Computed values

Task: estimate the DFT-HSE06 result for Al₃BAs₃Sb in Amm2 (remark: doubtful: it includes the strain energy of another functional's geometry).
Answer: formation energy per atom -0.3 eV per atom

Task: estimate the r2SCAN+rVV10 result for Ge5Si8C in R3m (-2% biaxial strain in the (0001) plane).
Answer: mean density of states in a window of roughly ±0.4 eV centred on EF 0.073 states/eV per atom

Task: estimate the DFT-PBEsol result for Nb₅Rh in C2/m.
Answer: formation energy per atom -0.2 eV per atom

Q: What does SevenNet-l3i5 (machine-learned potential) give for NiAgB₂F₈ in P3̄m1?
A: The c44 is 11.39 GPa, the Poisson's ratio (Voigt–Reuss–Hill average) is 0.214, the longitudinal acoustic velocity (polycrystalline average) is 3.122 km s⁻¹, the polycrystalline shear wave velocity is 1.884 km s⁻¹ and the Debye temperature ΘD from the average sound velocity is 254.1 K.

Q: What does DFT-PBEsol give for Na6CdSn2 in C2/m?
A: The cell volume per atom is 28 A^3/atom.

Q: What does DFT-PBEsol give for CuIn4ScO8 in F-43m?
A: The cell volume per atom is 13 A^3/atom.

Task: estimate the r2SCAN+rVV10 result for Pb₄H₆Cl₁₀Si₄ in P1̄ (at 4.5 GPa).
Answer: cell volume per atom 19 A^3/atom

Task: estimate the PET-OMAD-S (machine-learned potential) result for CaAsP2 in P-1.
Answer: bulk modulus 51 GPa

Task: estimate the DFT-HSE06 result for LaAlP2O6 in R-3m (at 15 GPa).
Answer: theoretical direct gap Eg,dir 4.423 eV

Q: What does DFT-PBEsol give for VSn₄ in I4̄2m (+2% uniaxial strain along [100])?
A: The cell volume per atom is 24 A^3/atom.

Q: What does AM05 give for ordered Sc₂SnTe₀.₂₅Se₀.₇₅ in R3̄m (remark: doubtful: it includes the strain energy of another functional's geometry)?
A: The formation energy per atom is -1.0 eV per atom.

In experiments on unstrained KTa0.5Nb0.5O3 (alloy), the band gap is 3.6 eV.
Q: What does TASK give for ordered KTa₀.₅Nb₀.₅O₃ in Cm (+1% uniaxial strain along [001])?
A: The theoretical energy gap is 2.9 eV.